Simulation summary

Formula  Symmetry  Theory  Average of the 3 shortest interatomic distances from the Rh site [Å]
RhMnB₂P₂  Pm, #6  PBEsol  2.176